Ge2BiSb3Se8 in Pm, no. 6 by rev-vdW-DF2 => mixing energy relative to GeBi2Se4 and GeSb2Se4 in the R3m structure 0.555 meV atom⁻¹
GeBiSbSe4 in Pm by HSE06 hybrid DFT (remark: doubtful: it includes the strain energy of another functional's geometry) => mixing energy relative to GeBi2Se4 and GeSb2Se4 in the R3m structure 0.667 meV atom⁻¹
Ge2Bi3SbSe8 in Pm, no. 6 by HSE06 hybrid DFT (remark: doubtful: it includes the strain energy of another functional's geometry) => mixing energy relative to GeBi2Se4 and GeSb2Se4 in the R3m structure 0.746 meV atom⁻¹